ZrTa3Ga2 (space group Fmm2)
functional: HISS
mean density of states in a window of roughly ±0.2 eV centred on E$_{F}$: 0.396 states/eV per atom

InNiSn (space group F$\bar{4}$3m, #216)
functional: HSE06
mean density of states in a window of roughly ±0.2 eV centred on E$_{F}$: 0.277 states/eV per atom
average Fermi velocity: 12.29 10⁵ m/s
polycrystalline shear modulus in the Voigt-Reuss-Hill approximation: 44.60 GPa
Young's modulus (Voigt–Reuss–Hill average): 115.5 GPa
elastic stiffness constant C$_{11}$: 160.0 GPa
elastic stiffness constant C$_{12}$: 60.50 GPa

ZrCu$_{4}$ZnAl$_{2}$ (space group P4/mmm, #123)
functional: HSE06
mean density of states in a window of roughly ±0.2 eV centred on E$_{F}$: 0.257 states/eV per atom

CaMgZnAl (space group F$\bar{4}$3m, #216), at 1.5 GPa
functional: r2SCAN
mean density of states in a window of roughly ±0.2 eV centred on E$_{F}$: 0.272 states/eV per atom
average Fermi velocity: 10.08 10⁵ m/s

Ti$_{3}$Ir$_{2}$Si$_{3}$ (space group P$\bar{6}$2m, #189), on the lattice of Ti3Ir2Ge3
functional: r2SCAN
mean density of states in a window of roughly ±0.2 eV centred on E$_{F}$: 0.696 states/eV per atom

Hf$_{2}$In$_{2}$N (space group R$\bar{3}$m, #166), at 8 GPa
functional: HSE12
mean density of states in a window of roughly ±0.2 eV centred on E$_{F}$: 0.270 states/eV per atom

Pd$_{2}$AgZn (space group Fm$\bar{3}$m, #225)
functional: PBEsol
mean density of states in a window of roughly ±0.2 eV centred on E$_{F}$: 0.202 states/eV per atom
average Fermi velocity: 8.991 10⁵ m/s
direction-averaged Drude plasma frequency: 5.828 eV
directionally averaged resistivity–mean free path product: 15.98 10⁻¹⁶ Ω m²

MgB (space group R$\bar{3}$m, #166)
functional: r2SCAN
mean density of states in a window of roughly ±0.2 eV centred on E$_{F}$: 0.214 states/eV per atom
average Fermi velocity: 7.324 10⁵ m/s
direction-averaged Drude plasma frequency: 5.782 eV
in-plane Drude plasma frequency: 6.210 eV
unscreened plasma frequency along c: 4.812 eV
directionally averaged resistivity–mean free path product: 13.43 10⁻¹⁶ Ω m²

Sc$_{2}$NbZn (space group P4/mmm, #123), -3.6% biaxial strain in the (100) plane, other dimensions held
functional: HSE06
mean density of states in a window of roughly ±0.2 eV centred on E$_{F}$: 0.584 states/eV per atom
average Fermi velocity: 4.124 10⁵ m/s
energy relative to the unstrained structure: 35.07 meV per atom
⟨σ$_{∥}$⟩ (tension positive): -8.642 GPa

Al$_{5}$N$_{4}$As (space group Imm2, #44)
functional: r²SCAN+rVV10
mean density of states in a window of roughly ±0.2 eV centred on E$_{F}$: 0.089 states/eV per atom

TiCoAl (space group I4mm), -1.5% uniaxial strain along [001], other dimensions held
functional: PBEsol
mean density of states in a window of roughly ±0.2 eV centred on E$_{F}$: 0.935 states/eV per atom
average Fermi velocity: 2.264 10⁵ m/s
direction-averaged Drude plasma frequency: 3.449 eV
in-plane Drude plasma frequency: 3.327 eV
unscreened plasma frequency along c: 3.680 eV
directionally averaged resistivity–mean free path product: 12.26 10⁻¹⁶ Ω m²

HfCdGa2 (space group P4/mmm)
functional: MS2
mean density of states in a window of roughly ±0.2 eV centred on E$_{F}$: 0.327 states/eV per atom
average Fermi velocity: 7.697 10⁵ m/s